Calculated properties

r2SCAN+U predicts that Cs2VF6 [Immm] has a Cs 5p orbital occupancy per atom of 6.0, a centroid of the occupied Cs 5p PDOS (E_VBM = 0) of -6.70 eV, a V 3d orbital occupancy per atom of 2.7, a centroid of the occupied V 3d PDOS (E_VBM = 0) of -4.13 eV, a F 2p orbital occupancy per atom of 5.6 and a centroid of the occupied F 2p PDOS (E_VBM = 0) of -3.96 eV.

r2SCAN+U predicts that BaLa3Cr3TiO12 [P2/c] has a Cr 3d orbital occupancy per atom of 4.1, a centroid of the occupied Cr 3d PDOS (E_VBM = 0) of -2.31 eV, a Ti 3d orbital occupancy per atom of 1.9, a centroid of the occupied Ti 3d PDOS (E_VBM = 0) of -4.22 eV, an O 2p orbital occupancy per atom of 5.0 and a centroid of the occupied O 2p PDOS (E_VBM = 0) of -3.16 eV.